DFT results

Compound; Symmetry; Case; Method; Result
rhombohedral In₂Ga₅P₅As₂; R3m; Se atom occupying an As lattice site (site 2 of 2), x_Se = 16.7%; DFT-PBEsol; computed energy gap between occupied and unoccupied states 0.000 eV
rock-salt SnTe; -; (001) face, 9.4 Å slab; DFT (LDA); ionization potential (IP) 4.33 eV
NiSnAs2; R3m; -; optB88-vdW; "electronic density of states near the Fermi level (within about 0.2 eV) 0.627 states/eV per atom; Fermi-surface average of v_F 5.129 10⁵ m/s"
rhombohedral ordered Mg₀.₆Zn₀.₄O; R3̄m; neutral O vacancy (next to 6 Mg), vs. pure elements, 40 atoms/cell; DFT-PBEsol; ΔE_f 6.72 eV